the reaction HCl* → Cl* + H* on Si-terminated C54-TiSi2(111) precovered with 7.3 Cl per nm², 1.36 nm² cell | RPBE//rev-vdW-DF2 (remark: not checked against measurements; the surface itself rearranges; the layer rearranges into a lower form than its reference; an adsorbed state may be short-lived; the layer has a lower arrangement that the search missed; may include a further rebuilding of the surface) | energy change of the surface reaction, each species adsorbed on its own: -0.62 eV